Simulation summary

Formula	Space group	Method	Result
BaCa2Al2Ge2	Immm	r²SCAN	ΔEf -0.59 eV per atom
Sc4RuCu2In	R-3m	r²SCAN	Drude plasma frequency 3.98 eV; rms electron group velocity at EF 4.43 ×10⁵ m/s; resistivity–mean free path product (ρλ) 14.4 ×10⁻¹⁶ Ω m²; minimum plasma frequency 3.41 eV; maximum plasma frequency 4.24 eV; electrical resistivity times electron mean free path (ρ·λ) for transport along the best axis 12.7 ×10⁻¹⁶ Ω m²
Pd6AlSn2	P-62m	r²SCAN	interband imaginary permittivity ε″ at 3 eV 9.2; interband imaginary permittivity ε″ at 5 eV 7.1
FeRuS2	P-4m2	r²SCAN	Neel temperature 916 K; MFA critical temperature Tc 1510 K; Weiss temperature θW -1190 K; bandwidth of spin-wave excitations 492 meV; spin-wave velocity along the fastest direction 160 km/s; minimum spin-wave velocity 59 km/s
tetragonal Fe3B	I-4	r²SCAN	stiffness coefficient c11 276 GPa; stiffness coefficient c12 178 GPa; stiffness coefficient c13 113 GPa; stiffness coefficient c33 352 GPa; stiffness coefficient c44 102 GPa; stiffness coefficient c66 136 GPa
Sc5Pd4Ge6	Immm	r²SCAN	electronic DOS at the Fermi energy 0.26 per eV per atom
NaZn13	Fm-3c	r²SCAN	avg. Bader charge (Na) 0.86 e; avg. Bader charge (Zn) -0.07 e
C14H9Cl2NO	P21	HSE	calculated VBM–CBM gap 4.58 eV
Nb4InC2Sb	P-6m2	r²SCAN	unscreened free-carrier plasma energy ħω_p 3.98 eV; lowest principal unscreened plasma frequency 2.19 eV; energy of the lowest plasmon mode 17.92 eV; solar absorptivity of the opaque material 43 %; daylight transmittance of a 10 nm film 23 %; width of the photon-energy range with hyperbolic dispersion 0.10 eV
AgAuZn4	F-43m	r²SCAN	avg. Bader charge (Ag) -0.01 e; avg. Bader charge (Au) -0.63 e; avg. Bader charge (Zn) 0.16 e
MgPd5P2	Immm	r²SCAN	avg. Bader charge (Mg) 1.58 e; avg. Bader charge (Pd) -0.32 e; avg. Bader charge (P) 0.02 e
Sc2SiSe	R-3m	r²SCAN	avg. Bader charge (Sc) 1.61 e; avg. Bader charge (Si) -1.84 e; avg. Bader charge (Se) -1.39 e
kieserite-type CoSeO4·H2O	-	r2SCAN+U	H NQCC (absolute value) 0.219 MHz; highest pure quadrupole resonance frequency of hydrogen 0.169 MHz; main component Vzz of the EFG tensor at Se -2.51 ×10²¹ V/m²; Se quadrupolar asymmetry parameter ηQ 0.88
CuInZrSeS2	Cmcm	r²SCAN	avg. Bader charge (Cu) 0.38 e; avg. Bader charge (In) 0.75 e; avg. Bader charge (Zr) 2.09 e; avg. Bader charge (Se) -0.98 e; avg. Bader charge (S) -1.12 e
Y3Nb2Al9	Immm	r²SCAN	avg. Bader charge (Y) 1.54 e; avg. Bader charge (Nb) -0.25 e; avg. Bader charge (Al) -0.46 e
Ba8Sb4OF2	I4/mmm	r2SCAN+rVV10	Pugh's ratio B/G 1.78; longitudinal wave velocity 3.62 km/s; vt 2.05 km/s; mean acoustic wave velocity 2.28 km/s; Debye temperature θD 210 K; lower limit of lattice thermal conductivity 0.41 W/m·K